Computed values

| compound | system | theory | remark | result |
|---|---|---|---|---|
| fcc Cu(001) / Ni-terminated CsCl-type NiAl(001) junction | bottom layer named first, 5:4 surface-cell coincidence, residual strain ≤ 0.7%, close-packed rows at 27° to those of the preceding crystal | PBEsol | the same calculation in r2SCAN missed its lab check; an idealized interface | work of adhesion between lower copper and upper NiAl 3.11 J m-2 |
| coincidence interface of tetragonal MoSi2(110) with Si-terminated 3C-SiC(111) | lattices matched 4:9 by surface cells, in-plane rotation 0.1°, SiC lattice strained to fit by -2% and -2.3% | r2SCAN | this method missed its lab check; an idealized interface | adhesion energy 3.28 J m-2 |
| Ru(0001)/TiN(001)/Ru(0001) heterostructure (hcp/B1/hcp, 6 atomic planes of TiN) | stacking sequence from the bottom, 16:11:16 surface-cell match, coherency strain at most 2.1%, relative azimuthal rotation of close-packed rows between neighbours 4° then 4° | RPBE | the same calculation in r2SCAN missed its lab check; an idealized interface; a lower structure may exist | thermodynamic work of adhesion, upper ruthenium on TiN 1.45 J m-2 |
| fcc Ir(111)/CsCl-type NiAl(110) interface | stacking listed from the bottom, 13:7 coincidence supercell, up to 1.4% strain, close-packed rows aligned | r2SCAN | this method missed its lab check; an idealized interface | work of adhesion between lower iridium and upper NiAl 4.28 J m-2 |
| fcc Cu(111) / 1 atomic plane of bcc Ta(110) / fcc Cu(111) junction | films in order from the bottom, supercell of 14/10/14 surface cells, strained ≤ 2.1% to match, close-packed rows of each film at 9° then 9° to those of the film below, no misorientation between the two leads | r2SCAN | this method missed its lab check; an idealized interface; a layer is distorted or partly rebuilt; it has moments that may be an artifact; a lower structure may exist | W_ad (Ta/upper Cu) 3.96 J m-2 |
| the bcc Mo(110) / Al2Mo-terminated R-3c Al5Mo(0001) junction | listed from the bottom up, matched at 15:5 surface cells, strained by up to 2.7%, close-packed rows parallel | PBEsol | the same calculation in r2SCAN missed its lab check; an idealized interface | work of adhesion between lower molybdenum and upper Al5Mo 4.52 J m-2 |
| the fcc Al(111) / Si-terminated fluorite NiSi2(111) junction | listed from the bottom up, matched at 13:7 surface cells, strained by up to 0.5%, each crystal's close-packed rows turned from the last one's by 5° | r2SCAN | this method missed its lab check; an idealized interface | work of adhesion between lower aluminum and upper NiSi2 1.49 J m-2 |
| Ru(0001) under a methylated silica monolayer that faces it with 2 methyl groups and 2 hydroxyl groups per Si8O12 cell | low-k insulator, modelled | r2SCAN | not checked against measurements; an idealized interface | adhesion energy 0.094 J m-2 |
| Ru(0001)/ZrN(001)/Ru(0001) heterostructure (hcp/B1/hcp, 4 atomic planes of ZrN) | stacking sequence from the bottom, 5:3:5 surface-cell match, coherency strain at most 1.4%, relative azimuthal rotation of close-packed rows between neighbours 14° then 14° | r2SCAN | this method missed its lab check; an idealized interface | thermodynamic work of adhesion, upper ruthenium on ZrN 2.40 J m-2 |
| (111)_fcc/(0001)_hcp interphase boundary between Cu and Ru | bottom layer named first, 13:12 surface-cell coincidence, residual strain ≤ 1.4%, close-packed rows at 16° to those of the preceding crystal | r2SCAN | this method missed its lab check; an idealized interface | W_a for Ru over Cu 3.33 J m-2 |
| the hcp Ru(0001) / one sheet of 2H-TaS2 / hcp Ru(0001) junction | listed from the bottom up, matched at 13:9:13 surface cells, strained by up to 1.3%, each crystal's close-packed rows turned from the last one's by 14° then 14°, taking the sheet's zigzag rows | rev-vdW-DF2 | the same calculation in r2SCAN missed its lab check; an idealized interface | work of adhesion (between the 2H-TaS2 and the upper Ru) 1.89 J/m² |
| bcc Mo(110) / Y-terminated C15 Al2Y(111) junction | bottom layer named first, 23:6 surface-cell coincidence, residual strain ≤ 1.5%, close-packed rows at 9° to those of the preceding crystal | r2SCAN | this method missed its lab check; an idealized interface | work of adhesion between lower molybdenum and upper Al2Y 2.74 J m-2 |
| Ti-terminated rock-salt TiN(111) / C54 TiSi2(001) junction | named from the bottom of the stack upward, surface meshes matched 7:3, strained up to 2.3% to fit, 18° angle between close-packed rows of adjacent crystals, a and c taken as the shortest and longest axes | r2SCAN | this method missed its lab check; an idealized interface | adhesion work W_a of TiSi2 on underlying TiN 3.89 J m-2 |
| coincidence interface of Ir(111) with Ti-terminated TiN(111) | lattices matched 16:13 by surface cells, in-plane rotation 13.9°, TiN lattice strained to fit by 0.8% and 0.8% | RPBE | the same calculation in r2SCAN missed its lab check; an idealized interface | adhesion energy 4.98 J m-2 |
| fcc Cu(111) / 3 atomic planes of hcp Ti(0001) / 7 atomic planes of N-terminated rock-salt TiN(111) / fcc Cu(111) junction | listed from the bottom up, matched at 13:9:9:13 surface cells, strained by up to 2.1%, each crystal's close-packed rows turned from the last one's by 14° then 0° then 14°, the two leads aligned | PBEsol | the same calculation in r2SCAN missed its lab check; an idealized interface | work of adhesion (between the lower Cu and the Ti) 3.53 J/m²; work of adhesion (between the Ti and the TiN) 8.42 J/m²; thermodynamic work of adhesion, upper copper on TiN 2.18 J m-2 |
| the fcc Cu(111) / fcc Ir(111) junction | listed from the bottom up, matched at 13:12 surface cells, strained by up to 1.7%, each crystal's close-packed rows turned from the last one's by 16° | RPBE | the same calculation in r2SCAN missed its lab check; an idealized interface | W_a for Ir over Cu 2.62 J m-2 |
| two CsCl-type IrAl(110) crystals separated by 7 atomic planes of rock-salt TiN(111) with Ti termination | stacking sequence from the bottom, 6:10:6 surface-cell match, coherency strain at most 1.3%, relative azimuthal rotation of close-packed rows between neighbours 19° then 19° | PBEsol | the same calculation in r2SCAN missed its lab check; an idealized interface | adhesion work between TiN and the top IrAl 4.30 J m-2 |
| fcc Rh(111) / 4 atomic planes of W2N (fcc metal with ordered N in half of its octahedral holes)(001) / fcc Rh(111) junction | films in order from the bottom, supercell of 15/5/15 surface cells, strained ≤ 2% to match, close-packed rows of each film at 4° then 4° to those of the film below, no misorientation between the two leads | PBEsol | the same calculation in r2SCAN missed its lab check; an idealized interface; a layer is distorted or partly rebuilt; a lower structure may exist | thermodynamic work of adhesion, upper rhodium on W2N 4.25 J m-2 |
| coincidence interface of Pnma NiSi(010) with Ta-terminated WC-type TaN(0001) | lattices matched 5:19 by surface cells, in-plane rotation 7.4°, TaN lattice strained to fit by 3.5% and -3% | RPBE | the same calculation in r2SCAN missed its lab check; an idealized interface; the partner is strained, as a thick film wouldn't be; a lower structure may exist | adhesion energy 3.87 J m-2; interfacial work of separation, each face keeping its own interfacial atoms 3.90 J m-2 |
| coincidence interface of Mo(110) with N-terminated wurtzite AlN(000-1) | lattices matched 6:5 by surface cells, in-plane rotation 19.5°, AlN lattice strained to fit by 1.4% and -0.6% | r2SCAN+rVV10 | the same calculation in r2SCAN missed its lab check; an idealized interface | adhesion energy 4.59 J m-2 |
| Mo/Ru interface with (001)_bcc ∥ (10-10)_hcp | bottom layer named first, 7:6 surface-cell coincidence, residual strain ≤ 1.5%, close-packed rows at 11° to those of the preceding crystal | RPBE | the same calculation in r2SCAN missed its lab check; an idealized interface; a lower structure may exist | W_a for Ru over Mo 4.29 J m-2 |
| hcp Ru(0001) / one sheet of 2H-MoS2 / hcp Ru(0001) junction | bottom first, surface-cell ratio 4:3:4, strained no more than 1%, each crystal rotated 30° then 30° from the previous one measured between close-packed rows, zigzag rows of the sheet | rev-vdW-DF2 | the same calculation in r2SCAN missed its lab check; an idealized interface | work of adhesion (between the 2H-MoS2 and the upper Ru) 1.65 J/m² |
| the coherent interface of Al(111) with Ti-terminated TiN(111) | matched at 1:1 surface cells, rotated by 0°, TiN strained by -5.6% and -5.6% | PBEsol | the same calculation in r2SCAN missed its lab check; an idealized interface; the partner is strained, as a thick film wouldn't be; its electronic or magnetic state is unsure | adhesion energy 4.28 J m-2 |
| hcp Ru(0001) electrode, then 11 atomic planes of rock-salt TaN in (111) orientation terminated by Ta, then another hcp Ru(0001) electrode | stacking sequence from the bottom, 4:3:4 surface-cell match, coherency strain at most 0.3%, relative azimuthal rotation of close-packed rows between neighbours 30° then 30° | r2SCAN | this method missed its lab check; an idealized interface | thermodynamic work of adhesion, upper ruthenium on TaN 5.86 J m-2 |
| the C11b MoSi2(110) / 1 atomic plane of rock-salt TiN(001) / C11b MoSi2(110) junction | listed from the bottom up, matched at 6:12:6 surface cells, strained by up to 2.5%, each crystal's close-packed rows turned from the last one's by 3° then 3° | RPBE | the same calculation in r2SCAN missed its lab check; an idealized interface; a layer is distorted or partly rebuilt | adhesion work between TiN and the top MoSi2 1.38 J m-2 |
| the fcc Rh(111) / CsCl-type RhAl(110) junction | listed from the bottom up, matched at 10:5 surface cells, strained by up to 2.4%, close-packed rows parallel | PBEsol | the same calculation in r2SCAN missed its lab check; an idealized interface | work of adhesion between lower rhodium and upper RhAl 4.12 J m-2 |
| coincidence interface of Ru(0001) with Al-terminated α-Al2O3(0001) | lattices matched 3:1 by surface cells, in-plane rotation 30°, Al2O3 lattice strained to fit by -1.6% and -1.6% | RPBE | the same calculation in r2SCAN missed its lab check; an idealized interface | adhesion energy 0.85 J m-2 |
| Al-terminated θ-CuAl2(110) / 4 atomic planes of bcc W(110) / Al-terminated θ-CuAl2(110) junction | stacking sequence from the bottom, 4:11:4 surface-cell match, coherency strain at most 3%, relative azimuthal rotation of close-packed rows between neighbours 14° then 14° | r2SCAN | this method missed its lab check; an idealized interface; a lower structure may exist | interfacial work of adhesion between W and the overlying CuAl2 3.54 J m-2 |
| bcc Mo(110)/TaN(111)/bcc Mo(110) junction with 11 atomic layers of Ta-terminated rock-salt TaN | stacking sequence from the bottom, 6:5:6 surface-cell match, coherency strain at most 0.9%, relative azimuthal rotation of close-packed rows between neighbours 19° then 19° | PBEsol | the same calculation in r2SCAN missed its lab check; an idealized interface | thermodynamic work of adhesion, upper molybdenum on TaN 5.42 J m-2 |
| two MnP-type NiSi(010) crystals separated by 7 atomic planes of rock-salt TiN(111) with N termination | stacking sequence from the bottom, 4:15:4 surface-cell match, coherency strain at most 3.7%, relative azimuthal rotation of close-packed rows between neighbours 5° then 5° | r2SCAN | this method missed its lab check; an idealized interface | adhesion work between TiN and the top NiSi 2.54 J m-2 |
| two CsCl-type RuAl(110) crystals separated by 11 atomic planes of rock-salt TiN(111) with N termination | stacking sequence from the bottom, 6:10:6 surface-cell match, coherency strain at most 1.6%, relative azimuthal rotation of close-packed rows between neighbours 19° then 19° | r2SCAN | this method missed its lab check; an idealized interface; it has moments that may be an artifact | adhesion work between TiN and the top RuAl 2.75 J m-2 |
| hcp Ru(0001) / 1 atomic plane of hcp Ti(0001) / hcp Ru(0001) junction | stacking sequence from the bottom, 16:13:16 surface-cell match, coherency strain at most 1.5%, relative azimuthal rotation of close-packed rows between neighbours 14° then 14° | PBEsol | the same calculation in r2SCAN missed its lab check; an idealized interface | W_ad (Ti/upper Ru) 5.37 J m-2 |